crystal	method	remark	thermochemical threshold E_th(0 K) [eV]
SnCl + F⁻ channel of DEA to gaseous SnFCl	PBE0-D3(BJ)//ωB97X-D3(BJ)	not checked against measurements	1.74
gas-phase ion-pair formation e⁻ + Hf(tBu)(OMe)3 → Hf(OMe)3⁺ + tBu⁻ + e⁻	B2GP-PLYP-D3(BJ)//ωB97X-D3(BJ)	not checked against measurements	9.00
gas-phase dissociative ionization e⁻ + InF3(OMe2) → InF3 + Me2O⁺ + 2 e⁻	ωB97M-V//ωB97X-D3(BJ)	not checked against measurements	10.93
Cl-loss channel forming CH2F⁻ in DEA to gaseous CH2FCl	CCSD(T)//ωB97X-D3(BJ)	not checked against measurements	3.37
gas-phase dissociative electron attachment e⁻ + AlH2(NMe2) → AlH(NMe2)⁻ + H	ωB97M-V//ωB97X-D3(BJ)	not checked against measurements	2.59
gas-phase reaction e + BCl(AsH3) → AsH3⁺ + BCl + 2e	CCSD(T)//ωB97X-D3(BJ)	not checked against measurements; the neutral has a lower form	9.70
dissociative electron ionisation of isolated Rh(OAc)2 (products: Rh(OAc), rearranged OAc⁺, 2 e⁻)	PBE0-D3(BJ)//ωB97X-D3(BJ)	not checked against measurements	11.79
gas-phase dissociative electron attachment e⁻ + ScMe2 → ScMe + CH3⁻	PBE0-D3(BJ)//ωB97X-D3(BJ)	not checked against measurements	2.72
the gas-phase dissociative electron attachment e⁻ + SiMe(OH)3 → SiMe(OH)2⁻ + OH	CCSD(T)//ωB97X-D3(BJ)	not checked against measurements	4.76
gas-phase ion-pair formation e⁻ + Ta(NMe2)2 → Ta(NMe2)⁺ + NMe2⁻ + e⁻	PBE0-D3(BJ)//ωB97X-D3(BJ)	not checked against measurements; a ground state's spin is unsure	9.78
IrBr3 + Cl⁻ channel of DEA to gaseous IrClBr3	PBE0-D3(BJ)//ωB97X-D3(BJ)	not checked against measurements; a ground state's spin is unsure	-1.19
gas-phase dissociative ionization e⁻ + AlH2(iPr) → AlH(iPr) + H⁺ + 2 e⁻	CCSD(T)//ωB97X-D3(BJ)	not checked against measurements	17.18
gas-phase dissociative ionization e⁻ + GeCl2(SMe2) → GeCl(SMe2)⁺ + Cl + 2 e⁻	PBE0-D3(BJ)//ωB97X-D3(BJ)	not checked against measurements	10.30
the gas-phase dissociative ionization e⁻ + GeHBr3 → GeHBr2⁺ + Br + 2 e⁻	r²SCAN-D4//ωB97X-D3(BJ)	not checked against measurements	11.26
reaction Ga(CF3)3(g) + e⁻ → Ga(CF3)2(g) + CF3⁻(g)	PBE0-D3(BJ)//ωB97X-D3(BJ)	not checked against measurements	1.27
electron-induced heterolytic cleavage NiOCl → NiO⁺ + Cl⁻ in the gas phase	B2GP-PLYP-D3(BJ)//ωB97X-D3(BJ)	not checked against measurements	8.63
gas-phase dissociative ionization e⁻ + SnCl4(PMe3) → SnCl4⁺ + PMe3 + 2 e⁻	ωB97M-V//ωB97X-D3(BJ)	not checked against measurements	12.13
the gas-phase ion-pair formation e⁻ + Ni(PF3) → Ni⁺ + PF3⁻ + e⁻	PBE0-D3(BJ)//ωB97X-D3(BJ)	not checked against measurements	9.13
Hf(OH)3 + F⁻ channel of DEA to gaseous HfF(OH)3	ωB97M-V//ωB97X-D3(BJ)	not checked against measurements	3.61
the gas-phase dissociative ionization e⁻ + YCl2(OMe) → YCl2⁺ + OCH3 + 2 e⁻	ωB97M-V//ωB97X-D3(BJ)	not checked against measurements	11.62
gas-phase dissociative ionization e⁻ + W(O)Me → WO⁺ + CH3 + 2 e⁻	ωB97M-V//ωB97X-D3(BJ)	not checked against measurements	10.74
gas-phase reaction e + MoO(OH) → OH⁺ + MoO + 2e	B2GP-PLYP-D3(BJ)//ωB97X-D3(BJ)	not checked against measurements	17.96
gas-phase dissociative ionization e⁻ + CuCp(OH2) → Cu(OH2) + Cp⁺ + 2 e⁻	B2GP-PLYP-D3(BJ)//ωB97X-D3(BJ)	not checked against measurements	11.26
the gas-phase ion-pair formation e⁻ + GeHMe2Cl → GeHMe2⁺ + Cl⁻ + e⁻	ωB97M-V//ωB97X-D3(BJ)	not checked against measurements	7.49